{"formula": "Sc4Hf3O12", "sg": "R3", "case": "interstitial Cu", "xc": "the study of a defect (r2SCAN, against HSE06's band edges)", "E_f(defect) at E_F = (E_V + E_C)/2 for the most favorable chemical potentials [eV]": 2.68, "formation energy of interstitial Cu at mid-gap, referenced to elemental Cu [eV]": 2.68}